compound; case; functional; mean length of its O–Si bonds with the surface prior to the kick [Å]; QTAIM charge of the kicked O atom prior to the kick [e]; mean Bader charge on the bonded Si neighbors before the kick [e]
α-quartz SiO2(10-10) with 7.6 vicinal silanols per nm²; recoil ejection of O from the surface, kick along the outward normal to the O atom, which has 2 O-Si bonds to the surface and lies 1.12 Å below the highest atom, 1.31 nm² cell at 0 K; r2SCAN meta-GGA; 1.61; -1.62; 3.23